DFT results

Q: What does at 1064 nm, r²SCAN carried to HSE06's gap by Miller's rule give for CaBeSiO4 (I-4) (wavelength: 1064)?
A: The largest phase-matched effective d at 1064 nm is 0.00 pm/V, the phase-matched d²/n³ at 1064 nm is 0.00 pm²/V², the powder's d at 1064 nm is 0.74 pm/V and the largest d for like polarisations at 1064 nm is 1.02 pm/V.

Q: What does at 1064 nm, r²SCAN carried to HSE06's gap by Miller's rule give for CsSb3O4I2 (P1) (wavelength: 1064)?
A: The largest phase-matched effective d at 1064 nm is 14.70 pm/V, the phase-matched d²/n³ at 1064 nm is 20.92 pm²/V², the powder's d at 1064 nm is 14.86 pm/V and the largest d for like polarisations at 1064 nm is 23.73 pm/V.

Q: What does at 1064 nm, r²SCAN carried to HSE06's gap by Miller's rule give for NBT (NaBiTi₂O₆) (No. 146) (wavelength: 1064)?
A: The largest phase-matched effective d at 1064 nm is 11.28 pm/V, the phase-matched d²/n³ at 1064 nm is 9.41 pm²/V², the powder's d at 1064 nm is 14.35 pm/V and the largest d for like polarisations at 1064 nm is 22.83 pm/V.

Q: What does at 1064 nm, LDA carried to HSE06's gap by Miller's rule give for Rb₂KTaOS₃ (No. 8) (wavelength: 1064)?
A: The largest phase-matched effective d at 1064 nm is 7.42 pm/V, the phase-matched d²/n³ at 1064 nm is 8.297 pm²/V², the powder's d at 1064 nm is 5.88 pm/V and the largest d for like polarisations at 1064 nm is 8.99 pm/V.

Task: estimate the at 1064 nm, PBE carried to HSE06's gap by Miller's rule result for BaCaIrH7 (P3m1) (wavelength: 1064).
Answer: largest phase-matched effective d at 1064 nm 0.00 pm/V, phase-matched d²/n³ at 1064 nm 0.00 pm²/V², powder's d at 1064 nm 8.80 pm/V and largest d for like polarisations at 1064 nm 15.38 pm/V

Task: estimate the at 1064 nm, LDA carried to HSE06's gap by Miller's rule result for Rb₂KSiHS₃ (No. 8) (wavelength: 1064).
Answer: largest phase-matched effective d at 1064 nm 2.71 pm/V, phase-matched d²/n³ at 1064 nm 1.191 pm²/V², powder's d at 1064 nm 2.25 pm/V and largest d for like polarisations at 1064 nm 3.37 pm/V